| crystal | case | functional | remark | result |
|---|---|---|---|---|
| Si substituting for Cu at the (211) twin boundary in θ-CuAl2 | 1.36 solute atoms per nm² | PBEsol + Landauer transport | the same calculation in r2SCAN missed its lab check on pure metals' clean boundaries; may include another fault beside the boundary; may not be converged | excess specific resistance relative to the clean boundary 0.048 fΩ m²; specific resistance 0.915 fΩ m²; mean electron reflectivity 47.4 %; ballistic Landauer conductance per unit area 0.5185 ×10¹⁵ S/m² |
| c-BN | F interstitial | r²SCAN with HSE06 band edges | a lower state may be missing | highest thermodynamically stable charge state 1 e; q_min (lowest stable charge state) -1 e |
| amorphous SiO2 surface bearing 4.1 OH groups per nm² | tricarbonyl(cycloheptatriene)molybdenum adsorbed on a full inhibitor layer of (dimethylamino)trimethylsilane (bound by SiMe3(NMe2) + H* → SiC3H9* + C2H7N; 2.8 per nm²), less one molecule per cell,, 1.45 nm² periodic slab model | rev-vdW-DF2//r²SCAN+rVV10 | not checked against measurements; one patch of a glass that a learned potential made; the slab has a lower form | energy change on adsorption of the intact molecule (negative if bound) -0.69 eV |
| perovskite CaTiO3:La,Ga (1 La_Ca + 1 Ga_Ti per 8 f.u.) | one quasirandom arrangement, vanishing stress tensor, sp. gr. P1, pseudocubic directions labeled so that a ≤ b ≤ c | r²SCAN+rVV10 | not checked against measurements | a-axis lattice constant 3.816 Å; lattice constant b 3.825 Å; c-axis length 3.827 Å; Vf.u. 55.87 Å³; mean metal–anion–metal bridging angle between octahedra 155.1 °; max. cell-angle deviation from 90° 0.8 ° |
| am-InGaZnO4 | Ga atom (bonded to 6 O; 3.82 Å from the defect) at interstitial H (charge -1; as a hydroxyl; nearest metals Ga at 2.3 Å, Ga at 2.4 Å, Ga at 2.7 Å, Zn at 2.7 Å and Zn at 2.7 Å) | r2SCAN | not checked against measurements; a learned potential made the glass; the structure isn't a minimum in HSE06; it may ionize in a larger cell; metals trap two of the electrons, and in HSE06 such forms are almost never as stable as charge +1; includes a lasting rearrangement of the glass; without the cell's charged background, about 0.2 eV higher per unit of positive charge; with the core hole its sign may differ | Ga 1s BE shift (initial state only) vs. mean Ga BE of the defect-free film 0.06 eV; change in the atom's initial-state Ga 1s binding energy on introducing the defect -0.09 eV |
| elementary step CH* → C* + H* on CoSi(100) (Co/Si-terminated) | - | r²SCAN+rVV10//rev-vdW-DF2 | the same calculation in rev-vdW-DF2 missed its lab check; the slab's lower magnetic state isn't used | forward activation barrier from the adsorbed reactant 2.02 eV |
| adsorbate-free (111) surface of CoSi2 with Si/Co/Si as its top three atomic layers | C atom (bonded to H, N and C; one of 2 alike) of intact adsorbed pyridine, coverage = 0.91/nm2 | r²SCAN ΔSCF on r²SCAN+rVV10 geometries | its lab check passed, but had no case like this | C 1s core-level binding energy relative to EF (calibrated against one experimental peak) 285.18 eV |
| β-Si3N4(0001) with 6.0 NH2 and 6.0 NH per nm² | etch step (*N)2(*NH)SiF + HCl(g) + NH3(g) → (*N)2SiClF···*NH2 + NH3(g) (HCl adding across the Si-N back bond (to *NH), with NH3 as the proton's relay), 1.50 nm² cell | HSE06-D3(BJ)//r²SCAN+rVV10 with a CCSD(T) cluster correction | not checked against measurements | energy of the separated products relative to the separated reactants 0.91 eV; energy change on forming the adsorbed products from the separated reactants 0.52 eV; energy required to desorb the volatile reaction product 0.40 eV |